Computed values

crystal & theory & calculated bandgap energy [eV] \\
\hline
calcite-type GaBO$_{3}$ & DD-r²SCANH with spin-orbit coupling & 7.92 \\